Calculated properties

When one Cu atom adsorbed on 2% biaxially tensile-strained free-standing monolayer h-BN with a single B vacancy (adatom binding site, substrate supercell of 71 atoms) is calculated with HSE06+rVV10 on r2SCAN+rVV10 geometries, the top filled electronic level, measured from the vacuum level on the side where the atom sits is -6.46 eV and the ε_LUMO relative to E_vac on the atom's side is -4.07 eV.

We ran HSE06+rVV10 on r2SCAN+rVV10 geometries on In adatom on free-standing O-doped 1H-MoTe2 monolayer (one upper-face Te replaced by O) (adsorbed state reached from the upper face, periodic substrate layer of 63 atoms) and found that its top filled electronic level, measured from the vacuum level on the side where the atom sits is -4.63 eV and its ε_LUMO relative to E_vac on the atom's side is -3.71 eV.

We ran r2SCAN+rVV10 on isolated Ga atom on defective free-standing ML 1T-ZrS2 (one V_S, upper S sublayer) (adsorbed state reached from the upper face, periodic substrate layer of 47 atoms) (remark: the spin state depends on the k-mesh) and found that its top filled electronic level, measured from the vacuum level on the side where the atom sits is -5.18 eV and its ε_LUMO relative to E_vac on the atom's side is -5.09 eV.

We ran r2SCAN+rVV10 on one Al atom on free-standing monolayer 1H-MoSe2 with one Se vacancy in the upper face (where it lands from above, in a periodic sheet of 80 atoms) and found that its top filled electronic level, measured from the vacuum level on the side where the atom sits is -5.44 eV and its ε_LUMO relative to E_vac on the atom's side is -4.60 eV.

When single Li atom on freestanding 1H-MoSe2 monolayer with an Se divacancy formed by removing the top and bottom Se atoms of one column (adatom binding site, substrate supercell of 79 atoms) is calculated with HSE06+rVV10 on r2SCAN+rVV10 geometries, the top filled electronic level, measured from the vacuum level on the side where the atom sits is -5.08 eV and the ε_LUMO relative to E_vac on the atom's side is -3.94 eV.

When one Pt atom on suspended single-layer 1H-WSe2 with a vacancy cluster of one W plus three nearest-neighbour Se atoms, cut from the top face (adsorbed state reached from the upper face, periodic substrate layer of 77 atoms) is calculated with r2SCAN+rVV10, the top filled electronic level, measured from the vacuum level on the side where the atom sits is -5.21 eV and the ε_LUMO relative to E_vac on the atom's side is -4.81 eV.

We ran HSE06+rVV10 on r2SCAN+rVV10 geometries on free-standing monolayer h-BN with a 21.8° tilt boundary of pentagons and heptagons, with N-N bonds (in a periodic sheet of 96 atoms) (remark: the cell has a second, opposite boundary) and found that its highest filled level relative to the vacuum (upper face) is -5.95 eV and its lowest empty level relative to the vacuum (upper face) is -1.81 eV.

When one In atom on free-standing monolayer 1H-MoSe2 with a vacancy of one Mo and all its six Se neighbours (where it lands, in a periodic sheet of 74 atoms) is calculated with HSE06+rVV10 on r2SCAN+rVV10 geometries, the top filled electronic level, measured from the vacuum level on the side where the atom sits is -5.69 eV and the ε_LUMO relative to E_vac on the atom's side is -5.00 eV.

We ran r2SCAN+rVV10 on single Zn atom on freestanding monolayer h-BN with one B vacancy (adatom binding site, substrate supercell of 71 atoms) and found that its top filled electronic level, measured from the vacuum level on the side where the atom sits is -5.58 eV and its ε_LUMO relative to E_vac on the atom's side is -5.32 eV.

We ran r2SCAN+rVV10 on one Ti adatom on free-standing monolayer 1T-PtSe2 with one Pt vacancy (adsorbed state reached from the upper face, periodic substrate layer of 47 atoms) and found that its top filled electronic level, measured from the vacuum level on the side where the atom sits is -5.80 eV and its ε_LUMO relative to E_vac on the atom's side is -4.54 eV.

When one In atom on free-standing monolayer 1H-MoS2 with a 21.8° tilt boundary of pentagons and heptagons, with S-S bonds (where it lands, in a periodic sheet of 120 atoms) is calculated with r2SCAN+rVV10 (remark: the cell has a second, opposite boundary; the spin state depends on the k-mesh), the top filled electronic level, measured from the vacuum level on the side where the atom sits is -5.23 eV and the ε_LUMO relative to E_vac on the atom's side is -5.16 eV.

We ran r2SCAN+rVV10 on Cs single atom on pristine 1H-phase WS2 monolayer, free-standing (adatom binding site, substrate supercell of 81 atoms) (remark: the spin state depends on the k-mesh) and found that its top filled electronic level, measured from the vacuum level on the side where the atom sits is -2.73 eV and its ε_LUMO relative to E_vac on the atom's side is -2.67 eV.

When W single atom on pristine 1H-phase WSe2 monolayer, free-standing (adatom binding site, substrate supercell of 81 atoms) is calculated with r2SCAN+rVV10, the top filled electronic level, measured from the vacuum level on the side where the atom sits is -4.61 eV and the ε_LUMO relative to E_vac on the atom's side is -3.79 eV.

We ran HSE06+rVV10 on r2SCAN+rVV10 geometries on one Na atom on free-standing monolayer 1H-WSe2 with a vacancy of one W and three of its Se neighbours (cut from the upper face) (where it lands from above, in a periodic sheet of 77 atoms) and found that its top filled electronic level, measured from the vacuum level on the side where the atom sits is -4.82 eV and its ε_LUMO relative to E_vac on the atom's side is -4.04 eV.

When single Mn atom on freestanding 1T-PtS2 monolayer with two S vacancies at nearest sites on opposite faces (adatom binding site, substrate supercell of 46 atoms) is calculated with HSE06+rVV10 on r2SCAN+rVV10 geometries, the top filled electronic level, measured from the vacuum level on the side where the atom sits is -6.06 eV and the ε_LUMO relative to E_vac on the atom's side is -4.81 eV.

We ran r2SCAN+rVV10 on Ir single atom on pristine 1H-phase MoSe2 monolayer, free-standing (adatom binding site, substrate supercell of 81 atoms) and found that its top filled electronic level, measured from the vacuum level on the side where the atom sits is -5.06 eV and its ε_LUMO relative to E_vac on the atom's side is -4.72 eV.

We ran r2SCAN+rVV10 on single Li atom on freestanding pristine monolayer 1T-SnS2 (adatom binding site, substrate supercell of 48 atoms) (remark: the spin state depends on the k-mesh) and found that its top filled electronic level, measured from the vacuum level on the side where the atom sits is -4.87 eV and its ε_LUMO relative to E_vac on the atom's side is -4.76 eV.

We ran r2SCAN+rVV10 on one Ni atom on free-standing monolayer 1H-MoSe2 with two neighbouring empty Se columns (where it lands, in a periodic sheet of 77 atoms) and found that its top filled electronic level, measured from the vacuum level on the side where the atom sits is -5.38 eV and its ε_LUMO relative to E_vac on the atom's side is -4.81 eV.

When one Ti atom on free-standing monolayer 1H-MoS2 with a vacancy of one Mo and three of its S neighbours (cut from the upper face) (where it lands from above, in a periodic sheet of 77 atoms) is calculated with r2SCAN+rVV10, the top filled electronic level, measured from the vacuum level on the side where the atom sits is -5.97 eV and the ε_LUMO relative to E_vac on the atom's side is -5.50 eV.

When K adatom on a free-standing GaS monolayer containing a single top-layer S vacancy (adsorbed state reached from the upper face, periodic substrate layer of 63 atoms) is calculated with HSE06+rVV10 on r2SCAN+rVV10 geometries, the top filled electronic level, measured from the vacuum level on the side where the atom sits is -4.06 eV and the ε_LUMO relative to E_vac on the atom's side is -3.17 eV.

We ran r2SCAN+rVV10 on single Li atom on freestanding monolayer h-BN with one B vacancy (adatom binding site, substrate supercell of 71 atoms) and found that its top filled electronic level, measured from the vacuum level on the side where the atom sits is -5.69 eV and its ε_LUMO relative to E_vac on the atom's side is -4.10 eV.

We ran r2SCAN+rVV10 on one Mo atom on free-standing 1L 1H-MoS2 with a 21.8°-misoriented 5-7 tilt boundary with S-S bonds (adatom binding site, substrate supercell of 120 atoms) (remark: the cell has a second, opposite boundary; the spin state depends on the k-mesh) and found that its top filled electronic level, measured from the vacuum level on the side where the atom sits is -5.51 eV and its ε_LUMO relative to E_vac on the atom's side is -5.43 eV.

We ran r2SCAN+rVV10 on isolated Mn atom on defective free-standing ML 1T-SnS2 (one V_S, upper S sublayer) (adsorbed state reached from the upper face, periodic substrate layer of 47 atoms) and found that its top filled electronic level, measured from the vacuum level on the side where the atom sits is -5.53 eV and its ε_LUMO relative to E_vac on the atom's side is -4.84 eV.

When Ru adatom on free-standing O-doped 1H-MoTe2 monolayer (one upper-face Te replaced by O) (adsorbed state reached from the upper face, periodic substrate layer of 63 atoms) is calculated with r2SCAN+rVV10, the top filled electronic level, measured from the vacuum level on the side where the atom sits is -5.00 eV and the ε_LUMO relative to E_vac on the atom's side is -4.28 eV.